DFT results

MACE-MPA-0 (machine-learned potential) predicts that CoPdNi [P3m1, no. 156] has an elastic tensor component C44 of 59.83 GPa and a νH of 0.322.

r2SCANh gives Mg-site Bi in Mg2AgInS4 [I-42m, no. 121] (sublattice concentration 1/10) (remark: doubtful) a total spin magnetic moment of the cell of 1 Bohr magnetons.